DFT results

## RhPd2Fe (space group I-4m2), at a pressure of 4 GPa
WC results
electronic density of states near the Fermi level (within about 0.2 eV): 1.294 states/eV per atom
avg. Fermi velocity vF: 2.459 10⁵ m/s
spin polarisation near the Fermi level: 6.91 %
maximum site-projected spin moment: 3.104 μ_B

## Hg5Cd2Te7 (space group R3m)
DFT (LDA) results
remark: doubtful: it includes the strain energy of another functional's geometry
E_form: -0.19 eV per atom

## Ag2CuC3N3S3 (space group Cm), biaxial ε∥ = +3.6%, (001) plane
DFT-r2SCAN results
static εr: 7.1

## Pb2HgI4 (space group C2/m)
MACE-MPA-0 (machine-learned potential) results
V/N: 57.3 A^3/atom

## Au2MoTa (space group Cmmm)
DFT-HSE06 results
electronic density of states near the Fermi level (within about 0.2 eV): 0.635 states/eV per atom
avg. Fermi velocity vF: 5.522 10⁵ m/s

## InHOSe (space group P2_1/m)
r2SCAN+D4 results
mean clamped-ion dielectric constant: 5.023
n_avg (long-wavelength limit, mean over directions): 2.241

## Sn2Ge2S3Te (space group Pm)
r2SCAN+rVV10 results
V/N: 25.0 A^3/atom

## AlNiPtCo2Si (space group I2_12_12_1), biaxial ε∥ = -0.5%, (100) plane
PET-OMAD-S (machine-learned potential) results
energy relative to the unstrained structure: 0.499 meV/atom
mean in-plane stress (negative in compression): -1.221 GPa

## RhTaTi2 (space group P4/mmm)
rev-vdW-DF2 results
electronic density of states near the Fermi level (within about 0.2 eV): 0.961 states/eV per atom
avg. Fermi velocity vF: 3.387 10⁵ m/s

## Sb4TeSe5 (space group Cm)
HSE06+D3(BJ) results
E_form: -0.24 eV per atom

## AlCs2H5 (space group P4/mmm)
DFT-HSE06 results
V/N: 19.8 A^3/atom

## Cu3TaTi4 (space group P4/mmm)
MACE-MPA-0 (machine-learned potential) results
elastic tensor component C44: 54.95 GPa
Voigt-Reuss-Hill Poisson ratio ν_VRH: 0.398
longitudinal wave velocity of the polycrystalline aggregate: 4.576 km/s
S-wave velocity of the polycrystalline material: 1.886 km/s
ΘD (elastic): 255.9 K

## β′-MoO3 (space group P2_1/c), [010]–[001] shear strain: +6.75%
PET-MAD-S 1.6 (machine-learned potential) results
energy relative to the unstrained structure: 7.262 meV/atom
shear stress: 1.681 GPa

## CuLaS2 (space group Pmma)
DFT-PBEsol results
remark: without LO-TO splitting
ω_max(Γ): 398 cm-1

## ZnMgO2 (space group Pmc2_1)
DFT-r2SCAN results
unit cell dimension a: 3.265 Å
b-axis lattice constant: 5.614 Å
unit cell dimension c: 5.153 Å
crystal density: 4.279 g cm⁻³
⟨dNN⟩: 1.965 Å

## ZrPbK2Te4 (space group P2/m)
TPSSh results
calculated band gap Eg: 0.77 eV

## Al3Ga2O8 (space group C2/m)
optPBE-vdW results
calculated band gap Eg: 0.00 eV

## RuCuP (space group F-43m), on the lattice of RuPdP
HSEsol results
electronic density of states near the Fermi level (within about 0.2 eV): 0.414 states/eV per atom
avg. Fermi velocity vF: 7.489 10⁵ m/s

## Cu2AgIr (space group P4/mmm)
DFT-r2SCAN results
electronic density of states near the Fermi level (within about 0.2 eV): 0.880 states/eV per atom
avg. Fermi velocity vF: 3.588 10⁵ m/s

## AgCNSe (space group Pnnm)
DFT-r2SCAN results
hole conductivity effective mass (directional harmonic mean): 0.696 mₑ

## NbZrTa8 (space group P-1)
MACE-MPA-0 (machine-learned potential) results
Hill shear modulus: 24.12 GPa
E_VRH: 69.04 GPa
highest Γ-point phonon frequency of the simulation cell: 148.9 cm-1
energy relative to the composition-weighted average of Ta4Nb and Ta4Zr in their I4/m forms: 10.77 meV/atom
Voigt-Reuss-Hill Poisson ratio ν_VRH: 0.431
longitudinal wave velocity of the polycrystalline aggregate: 3.706 km/s

## AlGa4Ba4Si3 (space group I-42m)
DFT-r2SCAN results
electronic density of states near the Fermi level (within about 0.4 eV): 0.421 states/eV per atom
highest Γ-point phonon frequency of the simulation cell: 264.1 cm-1

## PdRbKO2 (space group C2/m)
DFT-HSE06 results
calculated direct band gap: 3.448 eV

## cubic CaSiO3 perovskite (space group Pm-3m), uniaxial strain ∥ [001]: -1%
rigid-ion Morse (force field) results
energy relative to the unstrained structure: 0.441 meV/atom
longitudinal stress in uniaxial tension (+) or compression (−): -1.470 GPa